ordered Al0.25In0.75Se in Cm by rev-vdW-DF2 => VRH shear modulus G 14.85 GPa, isotropic Young's modulus in the Voigt–Reuss–Hill (VRH) scheme 37.45 GPa, highest zone-center phonon frequency of the computed cell 338.9 cm^-1, InSe–AlSe mixing energy (R3m endmembers as reference) 3.874 meV atom⁻¹, Poisson's ratio (Hill) 0.261
Cs3H2F in Immm by HSE06 => E_f -1.02 eV atom⁻¹
TiSi2C3 in Imm2, Ga substituting for Si, 1 in 10 by PET-OMat-S (machine-learned potential) => substitution energy 2.06 eV
ordered In0.5Al0.5As0.5Sb0.5 in Pmn21 by HSE06 => cell volume per atom 28.8 Å^3/atom
Rb4OBr2 in I4/mmm by MACE-MPA-0 (machine-learned potential) => E_f -1.53 eV atom⁻¹
Ru4Rh(10-11) in P-3m1, film thickness 9.3 Å by r2SCAN => density of electronic states g(E) within roughly 0.2 eV on either side of the Fermi level 1.228 states/eV per atom
Ca2Zn3Ga4Sn in P-4m2, neutral Sn-on-Ca antisite (Sn(Ca)), 30-site supercell by BLYP => density of electronic states g(E) within roughly 0.4 eV on either side of the Fermi level 0.270 states/eV per atom
rock-salt tin(II) selenide in Fm-3m by MGGAC => calculated HOMO-LUMO gap 0.038 eV
Hf3N in P6322 by mBEEF => density of electronic states g(E) within roughly 0.4 eV on either side of the Fermi level 0.500 states/eV per atom
BaCuBi in P-6m2, Cd-for-Cu substitution (Cd(Cu)), 1 out of 8 by r2SCAN+SOC => substitution energy 0.05 eV
FeNb2Te6 in C2/m by PBEsol+DMFT => largest persistent d-electron local moment in the paramagnet 2.346 μ_B, maximum instantaneous local moment of a d shell 2.549 μ_B
Sr2HfS4(100) in Pbam, film thickness 10.9 Å by optPBE-vdW (remark: doubtful: it includes the strain energy of another functional's geometry) => surface energy σ 0.97 J m-2
USb2O6 in C2/m, neutral O vacancy (V(O)) (next to 1 U), 36-site supercell by rVV10 => average outward breathing displacement of the defect's nearest neighbours 0.152 Å, largest displacement magnitude among host-lattice atoms 0.284 Å
ordered Mg0.25Hg0.25Zn0.5Te in I-4 by r2SCAN => directional harmonic mean hole mass ⟨1/mh*⟩⁻¹ 0.234 m_e, VRH shear modulus G 18.40 GPa, isotropic Young's modulus in the Voigt–Reuss–Hill (VRH) scheme 48.42 GPa, single-crystal elastic constant C11 59.96 GPa, single-crystal elastic constant C12 36.44 GPa, single-crystal elastic constant C13 36.03 GPa
Au2SnBi2 in P21/m by r2SCAN+SOC (remark: doubtful) => density of electronic states g(E) within roughly 0.2 eV on either side of the Fermi level 0.371 states/eV per atom
L12 Pt3Sn, Au-for-Sn substitution (Au(Sn)), 1 out of 8 by vdW-DF2 => substitution energy 1.19 eV
ordered MoS1.2Se0.8 in Cm by HSE06+D3(BJ) (remark: doubtful) => conduction-band effective mass 0.62 m_e
TiSiO4 (titanium orthosilicate) in P21/c, (001) surface plane, film thickness 9.5 Å by LDA+U => electron affinity 4.27 eV
Sc5Ge3 in P63/mcm, Sn-for-Ge substitution (Sn(Ge)), 1 out of 12 by r2SCAN => lattice constant a 7.976 Å, lattice parameter c 5.920 Å, ⟨dNN⟩ (dopant site, 11-fold coordination) 3.056 Å, change in average atomic volume 1.376 %
Co3AsO8 in R-3m, Bi-for-As substitution (Bi(As)), 1 out of 4 by r2SCAN => substitution energy 2.39 eV
La2OSe2 in Cmcm by PBEsol => photon energy at which the absorption coefficient reaches 10 μm⁻¹ 2.464 eV, reflectivity at 589 nm 30.11 %, optical constant n at 589 nm 3.414, extinction coefficient κ (λ = 589 nm) 0.237, optical constant n at 193 nm 1.943, extinction coefficient κ (λ = 193 nm) 1.998
WMo2Ge6(010) in Immm, film thickness 8.2 Å by HSE06 => work function 4.50 eV
NbWO5 in P4/nmm by HSE06 => calculated band gap 0.00 eV
NiCu2Sn4 in C2/m, (010) surface, 8.2 Å film by HSE12 (remark: doubtful) => density of electronic states g(E) within roughly 0.2 eV on either side of the Fermi level 0.363 states/eV per atom
SrYAgSTe2 in Cmcm, neutral Ag-on-Y antisite (Ag(Y)), 36-site supercell by HSE06 => calculated largest spacing between adjacent energy levels near the Fermi level 1.352 eV, calculated HOMO-LUMO gap 0.000 eV
CeCoGe3, (100)-oriented film, approx. thickness 11 Å, Y instead of the outermost Ce by SOGGA => work function 4.16 eV
ScBiO3 in Pnma, (100) surface, 8.8 Å film by PBEsol => electron affinity 3.40 eV
ordered Mg0.2Zn0.8S0.8Te0.2 in R3m by PBEsol+D3(BJ) => conduction-band effective mass 0.16 m_e
ordered Ga0.5Al0.5Bi(11-20) in R3m, film thickness 6.7 Å by LDA => work function 4.46 eV
Hf2Zn2Ga(100) in P4/mbm, film thickness 6.4 Å by PBEsol => surface energy σ 1.86 J m-2
Ba2CaNbO6 in C2/m by EV93 => calculated band gap 0.00 eV
Ca2MnPt4Ga3 in P-4m2, neutral Ga-on-Pt antisite (site 1 of 3), 30-atom cell, from the pure elements by HSE06 (remark: doubtful: it includes the strain energy of another functional's geometry) => formation energy E_f 1.85 eV